SrZnCdGeSi in C2
functional: DFT-PBEsol
remark: doubtful: the cell and its end members may not have kept one structure
formation energy referenced to the I4mm phases of SrZn₂GeSi and SrCd₂GeSi: 25.73 meV per atom